First-principles data

Q: What does a mean-field microkinetic model on RPBE//rev-vdW-DF2 (worse than guessing on published processes) give for thermal ALD of PtSi on Si-terminated PtSi(011) (b < a < c setting) using Pt(CH3)2(CO)2 followed by Si2H6 (doses: 10 Pa for 2 s then 100 Pa for 10 s, with 5 s purges) (remark: this model missed its lab check; growth from the precursor alone may be false; the model has no sink for the precursor's carbon, so any that stays limits growth; saturation is unsure, as dense layers rebuild the surface; unlimited, CVD-like growth from an endless supply of gas, with solid C favoured)?
A: The net number of Pt atoms deposited per unit area per cycle at 400 °C is 0.77 atoms/nm² and the net number of Si atoms deposited per unit area per cycle at 400 °C is 0.77 atoms/nm².